DFT results

When AgAuSn2 (R3m) is calculated with r2SCAN, the interband part of Im ε(ω) at a photon energy of 3 eV is 8.6 and the interband part of Im ε(ω) at a photon energy of 5 eV is 4.2.
When monoclinic C$_7$H$_7$Cl$_2$N (P2$_1$/c) is calculated with HSE06, the calculated minimum direct band gap is 5.11 eV and the calculated band gap including spin-orbit coupling is 5.06 eV.
When C11H13FN2O5 (P-1) is calculated with r2SCAN+rVV10, the elastic constant C$_{44}$ is 5.0 GPa, the elastic constant C$_{55}$ is 17.4 GPa, the elastic constant C$_{66}$ is 9.0 GPa, the elastic constant C$_{14}$ is -4.1 GPa, the elastic constant C$_{15}$ is 5.5 GPa and the elastic constant C$_{16}$ is -4.8 GPa.
When tetragonal MnNi$_2$Rh (P4/mmm) is calculated with r2SCAN, the bare intraband plasma frequency ħω_p is 5.61 eV, the smallest principal Drude plasma energy ħω_p is 5.51 eV, the solar absorptance of an opaque sample is 34 %, the T$_{lum}$ (film thickness 10 nm) is 15 %, the width of the photon-energy range with hyperbolic dispersion is 0.00 eV and the average interband ε₂ between 800 and 2500 nm is 42.
When Rb3OBr (Pnma) is calculated with r2SCAN + spin-orbit coupling, the valence-band spin splitting Δ$_v$ is 0.00 meV, the k-linear spin-splitting coefficient of the valence band is 0.00 eV Å, the conduction band spin-splitting energy is 0.00 meV and the SOC-induced spin-splitting parameter α (conduction band) is 0.00 eV Å.
We ran r2SCAN on tetragonal Ca$_2$AgGa$_6$Sn (P$\bar{4}$m2) and found that its L* value is 81, its a* value is -1, its colour coordinate b* is -3 and its C*$_{ab}$ is 3.
When trigonal Sc$_3$MgGa$_2$ (P$\bar{3}$m1) is calculated with r2SCAN, the density of states at the Fermi energy is 0.57 per eV per atom.
When Ca2NiZn4Ga3 (P-4m2) is calculated with r2SCAN, the σ$_{abs}$/V for a small spherical nanoparticle in water at λ = 400–700 nm is 20 μm²/μm³ and the σ$_{abs}$/V for a small spherical nanoparticle in water at λ = 700–1350 nm is 4.9 μm²/μm³.
When monoclinic Rb$_2$SrPuBr$_8$ (P2/m) is calculated with r2SCAN+rVV10, the calculated band-gap energy is 0.8 eV.
We ran r2SCAN on 99Ru Mössbauer spectroscopy of hexagonal YRuP (P$\bar{6}$2m) and found that its Ru IS vs. Ru metal is -0.53 mm/s, its signed quadrupole coupling constant (QCC) of Ru is 0.04 mm/s, its zz component of the Ru electric-field-gradient tensor in its principal axis system is 0.56 ×10²¹ V/m² and its Ru-site field-gradient asymmetry parameter is 0.56.
We ran r2SCAN+rVV10 on monoclinic K$_2$TlCeS$_4$ (P2/m) and found that its net magnetization is 0.1 μ_B/atom.
We ran r2SCAN on AcGaWO₆ (P312, No. 149) and found that its energy separation ΔE to the next valence band is 0.07 eV.
We ran r2SCAN on trigonal NaAgIrF$_6$ (P$\bar{3}$1c) and found that its average Bader volume of Na is 8.3 Å³, its average Bader volume of Ag is 20.2 Å³, its average Bader volume of Ir is 12.5 Å³ and its average Bader volume of F is 15.0 Å³.
We ran r2SCAN on tetragonal FeNiGe$_4$ (I4/mcm) and found that its V/N is 14 Å3/atom.
When triclinic KVHBP$_2$O$_9$ (P$\bar{1}$) is calculated with HSE06, the calculated band-gap energy is 3.2 eV.
We ran r2SCAN on HfNbZn (Amm2) (remark: metallic, and in good metals electrons carry most of the heat) and found that its Pugh's ratio B/G is 4.75, its longitudinal acoustic velocity is 4.00 km s⁻¹, its transverse sound velocity is 1.62 km s⁻¹, its mean sound velocity v$_m$ is 1.84 km s⁻¹, its Debye temperature T$_D$ is 209 K and its κ$_{min}$ is 0.59 W/m-K.
We ran r2SCAN on monoclinic K$_3$AgF$_6$ (P2$_1$/c) and found that its electron band mass is 12.00 mₑ.
When Sr5Cr3F19 (P1) is calculated with HSE06, the calculated minimum direct band gap is 4.65 eV.
When tetragonal MnTi$_2$O$_4$ (I4$_1$/a) is calculated with HSE06, the calculated band-gap energy is 1.6 eV.
When HfMn2Si2 (I4/mmm) is calculated with r2SCAN, the d$_{NN}$(Si–Si) is 2.31 Å, the d$_{NN}$(Mn–Si) is 2.34 Å and the d$_{NN}$(Hf–Si) is 2.86 Å.
We ran r2SCAN shifted to the HSE06 gap on CuSc5Se8 (F-43m) and found that its coefficient of direct absorption for 589 nm light is 1.7 per μm and its maximum theoretical PV efficiency for a 0.5-micrometer-thick absorber (direct absorption only) is 21.9 %.
When orthorhombic YFeNi$_4$ (Cmmm) is calculated with r2SCAN, the average Bader volume of Y is 14.2 Å³, the average Bader volume of Fe is 12.8 Å³ and the average Bader volume of Ni is 13.7 Å³.
When BaCrSe3 (C2221) is calculated with r2SCAN+rVV10, the formation energy per atom is -1.3 eV per atom.
When orthorhombic Ni$_5$RhZn$_6$ (Cmmm) is calculated with r2SCAN, the L* value is 81, the a* value is -1, the colour coordinate b* is 9 and the C*$_{ab}$ is 9.